Within rev-vdW-DF2, the neutral point defect Bᵢ in Ge₂IrPd (space group Pmn2₁) (periodic cell with 32 atoms) is found to have a DOS near EF (about ±0.4 eV) of 0.307 states/eV per atom. Within DFT (LDA), a (001)-oriented film of NiSi (approximately 11 Å thick, with Hf on the outermost Ni sites) is found to have a theoretical E_gap of 0.0 eV. When undoped Se2Zr (1T, P-3m1) is measured, the band gap is 1.1 eV. The point defect Cl_Se (4-fold site) in Se₂Zr (space group Pca2₁) (1 out of 16) was studied in DFT-PBEsol, where its theoretical max. energy gap near EF equals 0.471 eV and its theoretical gap between the highest occupied and lowest unoccupied levels equals 0.000 eV. The neutral point defect V_Ti (next to 1 Co, 5 Pt, 5 Si and 4 Ti) in CoPt₃Si₄Ti₄ (space group Pm) (periodic cell with 24 atoms) was studied in AM05, where its DOS near EF (about ±0.4 eV) equals 0.686 states/eV per atom. Se substituting for Te in ZnSb2Te (space group R3m) (1 in 7) was studied in HSE06+D3(BJ), where its theoretical max. energy gap near EF equals 0.299 eV and its theoretical gap between the highest occupied and lowest unoccupied levels equals 0.299 eV. Ag₂Gd (space group I4/mmm) was studied in vdW-DF2, where its DOS near EF (about ±0.4 eV) equals 1.691 states/eV per atom, its spin polarization near EF equals -70.98 % and its largest local magnetic moment (spin contribution) equals 6.756 μ_B. Within SOGGA, SnYbZn (space group P6₃mc) (remark: doubtful) is found to have a DOS near EF (about ±0.2 eV) of 0.141 states/eV per atom. Within DFT-r2SCAN, AlInSi₂Sr₃(010) (space group Imm2) (film 11.9 angstroms in thickness) is found to have a DOS near EF (about ±0.2 eV) of 0.407 states/eV per atom. Ga₃In₁₂N₁₃Si₂ (space group C2) (widely separated impurity pair) was studied in DFT-PBEsol, where its theoretical gap between the highest occupied and lowest unoccupied levels equals 0.000 eV. Within r²SCAN+D3(BJ), the point defect Br_S in Cu₂STe (space group P4mm) (x_Br = 12.5%) is found to have a lattice parameter a of 3.732 Å, a cell length c of 5.608 Å, an average distance from the impurity site to the 4 nearest atoms of 2.524 Å and an atomic volume change ΔΩ/Ω0 of 2.304 %. Within DFT-PBEsol, a (10-10) film of La2Ir (about 11 Å thick) is found to have a DOS near EF (about ±0.2 eV) of 0.979 states/eV per atom. ErGe₂Ni₂(100) (space group I4/mmm) (film 4.0 angstroms in thickness) was studied in DFT-PBEsol (remark: doubtful), where its DOS near EF (about ±0.2 eV) equals 1.891 states/eV per atom and its spin polarization near EF equals -58.66 %.